Calculated properties

Task: estimate the r2SCAN meta-GGA result for Ba2RuO6 [P-1].
Answer: formation enthalpy -1.92 eV/atom

Q: What does r2SCAN+U give for Ni3OsO6 [R3]?
A: The formation enthalpy is -1.19 eV/atom.

Q: What does r2SCAN+U give for Ni3NbO6 [R-3]?
A: The formation enthalpy is -1.77 eV/atom.

Q: What does LAK give for Au2P2S6 [C2/c]?
A: The formation enthalpy is -0.23 eV/atom.

Task: estimate the r2SCAN+U result for ScV3O6 [P1].
Answer: formation enthalpy -2.85 eV/atom

Task: estimate the r2SCAN meta-GGA result for CsK2As [Fm-3m].
Answer: formation enthalpy -0.45 eV/atom

Q: What does r2SCAN+rVV10 give for Ca2RuO5 [P21/c]?
A: The formation enthalpy is -2.24 eV/atom.

Q: What does r2SCAN meta-GGA give for Cu7O3 [P2/m]?
A: The formation enthalpy is -0.43 eV/atom.

Task: estimate the r2SCAN+rVV10 result for CrIr2O7 [P21/c].
Answer: formation enthalpy -1.23 eV/atom

Task: estimate the r2SCAN meta-GGA result for Co3Ni3Cu [Pmma].
Answer: formation enthalpy 0.04 eV/atom

Q: What does r2SCAN+rVV10 give for CoAs2 [P21/c] (NSP calculation)?
A: The formation enthalpy is -0.31 eV/atom.
Experiment gives CoAs2 (P21/c) a formation enthalpy of -92.1 kJ/mol.

Task: estimate the r2SCAN meta-GGA result for half-Heusler FeNiSb.
Answer: formation enthalpy -0.06 eV/atom

Q: What does r2SCAN meta-GGA give for SrGaO [P21/m]?
A: The formation enthalpy is -1.93 eV/atom.

Q: What does r2SCAN meta-GGA give for CoPd2CuGe2 [Pmn21]?
A: The formation enthalpy is -0.21 eV/atom.

Q: What does r2SCAN meta-GGA give for InRuO4 [P21212]?
A: The formation enthalpy is -1.34 eV/atom.

Q: What does r2SCAN meta-GGA give for AlNbO3 [C2/m]?
A: The formation enthalpy is -2.89 eV/atom.

Q: What does r2SCAN+U give for Al2Ti3O5 [P-1]?
A: The formation enthalpy is -2.65 eV/atom.

Task: estimate the r2SCAN+rVV10 result for Zr2O3(CO3) [P21/c].
Answer: formation enthalpy -3.00 eV/atom

Task: estimate the HSE06 hybrid DFT result for Co2O(PO4) [C2/c].
Answer: formation enthalpy -1.86 eV/atom

Task: estimate the r2SCAN meta-GGA result for BaLa2SnTe2 [P-3m1].
Answer: formation enthalpy -1.64 eV/atom

Q: What does r2SCAN+rVV10 give for Ag3ZrNbS5 [P3m1]?
A: The formation enthalpy is -0.77 eV/atom.

Task: estimate the r2SCAN+rVV10 result for CTeO5 [P21/c].
Answer: formation enthalpy -1.11 eV/atom

Task: estimate the r2SCAN+rVV10 result for YbCd7Al4As4S8 [R3m].
Answer: formation enthalpy -0.84 eV/atom

Task: estimate the r2SCAN+rVV10 result for NbAl2C3 [R-3m].
Answer: formation enthalpy -0.10 eV/atom